Calculated properties

LAK on r2SCAN geometries run on a-InGaZnO (In:Ga:Zn = 2:1:1), O atom (bonded to 2 Ga and 2 Zn; 3.26 Å from the defect) at interstitial H (charge -1; as a hydroxyl; nearest metals Zn at 2.4 Å, Zn at 2.5 Å, In at 2.6 Å, In at 2.8 Å and In at 3.0 Å) (remark: such values missed their lab check; a learned potential made the glass; metals trap two of the electrons, and in HSE06 such forms are almost never as stable as charge +1) finished: quadrupole coupling C_Q of ¹⁷O = 1.87 MHz